Calculated properties

Task: estimate the ωB97X-D3(BJ) result for the reactant complex of the gas-phase silylation GaF3 + SiHCl3 → Ga(SiCl3)F2 + HF (singlet).
Answer: H-F bond distance (bond that forms during the reaction) 2.63 Å and hydrogen-fluorine bond order from Mayer analysis for the bond that the reaction forms 0.00